First-principles data

We ran B2GP-PLYP-D3(BJ)//ωB97X-D3(BJ) on the gas-phase dissociative electron attachment e⁻ + Ni(EtCp)(OH) → Ni(EtCp) + OH⁻ (remark: not checked against measurements) and found that its thermochemical threshold at 0 K is 1.83 eV.